{"formula": "YPdSn", "sg": "P31m", "case": "neutral Sn-on-Pd antisite (next to 3 Sn and 6 Y), 27-atom cell", "xc": "GAM", "remark": "doubtful: it relaxed to a cell whose proportions differ from the given one's by over 8%", "density of states N(E) averaged over approximately E_F ± 0.4 eV [states/eV per atom]": 0.491}
{"formula": "Nb2V2CN3", "sg": "P3m1", "case": "(11-20) surface, 4.3 Å film", "xc": "GGA-PBEsol", "density of states N(E) averaged over approximately E_F ± 0.2 eV [states/eV per atom]": 0.834}
{"formula": "Ag₂Au₄Pd₅", "sg": "P1̄", "xc": "GGA-PBEsol", "polycrystalline shear modulus in the Voigt-Reuss-Hill approximation [GPa]": 52.99, "modulus of elasticity (Hill average) [GPa]": 144.5, "Poisson's ratio (Voigt–Reuss–Hill average)": 0.364, "aggregate compressional wave velocity V_P [km s⁻¹]": 4.100, "transverse acoustic velocity v_T in polycrystalline form [km s⁻¹]": 1.897, "Debye temperature from elastic constants [K]": 253.8}
{"formula": "AlPt₅", "sg": "Cmmm", "case": "(010) face, slab thickness = 17.5 Å", "xc": "MEAM (force field)", "surface energy per unit area [J m⁻²]": 2.33}